We ran DFT-PBE on orthorhombic KNi2P in Pmmn and found that its volume is 19.5 Å³/atom.

When triclinic VP2O7 in P-1 is calculated with DFT-PBE, the calculated least direct gap is 0.42 eV.

We ran r2SCAN+rVV10 on tetragonal K2OsO2Cl4 in I4/mmm and found that its net magnetic moment is 0.00 μB/atom.

We ran DFT-r2SCAN on monoclinic Rb3AlO3 in C2/m and found that its calculated least direct gap is 3.42 eV.

We ran DFT-r2SCAN on triclinic Ca2Al2(B2O5)(BO3)2 in P-1 and found that its net magnetic moment is 0.00 μB/atom.

When wurtzite zinc sulfide is calculated with an optimally tuned hybrid (PBE-based, with a spin-orbit correction), the calculated excess of the least direct gap over the band gap, by the optimally tuned hybrid is 0.00 eV.

We ran a learned potential, on a structure that the potential relaxed and DFT didn't on orthorhombic CsC8P in Pnma and found that its volume by a learned potential, on a structure that it relaxed and DFT didn't is 14.72 Å³ per atom, its formation energy by a learned potential, on a structure that it relaxed and DFT didn't is -0.026 eV per atom and its energy above rivals by a learned potential, on a structure that it relaxed and DFT didn't is 88 meV per atom.

When tetragonal TiFe3Co4 in P4/mmm (transition: Curie) is calculated with PBE force theorem, the Curie-Weiss temperature by the force theorem is 1498 K, the magnon bandwidth by the force theorem is 841 meV and the spin-wave stiffness by the force theorem is 501 meV Å².